DFT results

reaction Al(CH3CH(CH2)CH3)* → Al* + CH3CH(CH2)CH3* on RuAl(110) / non-spin-polarized r²SCAN+rVV10//rev-vdW-DF2 (remark: the same calculation in rev-vdW-DF2 missed its lab check; these minima needn't be the lowest) / forward reaction barrier relative to the local minimum directly before the TS: 0.571 eV / reverse Ea from the product-side minimum next to the TS: 0.373 eV
dissociation step *CHCHCCHCHCHCC → *CHCCHCHCHCC + *CH on the (100) facet of Rh / non-spin-polarized r²SCAN+rVV10//rev-vdW-DF2 (remark: the same calculation in rev-vdW-DF2 missed its lab check; these minima needn't be the lowest) / forward reaction barrier relative to the local minimum directly before the TS: 0.891 eV / reverse Ea from the product-side minimum next to the TS: 1.187 eV
the reaction AlH3* + CuCl* → AlH3Cl* + Cu* on θ-CuAl2(101) / non-spin-polarized r²SCAN+rVV10//rev-vdW-DF2 (remark: the same calculation in rev-vdW-DF2 missed its lab check; these minima needn't be the lowest) / forward reaction barrier relative to the local minimum directly before the TS: 0.255 eV / reverse Ea from the product-side minimum next to the TS: 0.005 eV
CHOH* dissociation into CH* and OH* on the ScSi(010) surface / non-spin-polarized r²SCAN+rVV10//rev-vdW-DF2 (remark: the same calculation in rev-vdW-DF2 missed its lab check; these minima needn't be the lowest) / forward reaction barrier relative to the local minimum directly before the TS: 0.126 eV / reverse Ea from the product-side minimum next to the TS: 2.134 eV